## tetragonal AuBi (P4/mmm)
PBEsol results
cell volume per atom: 22.9 Å^3/atom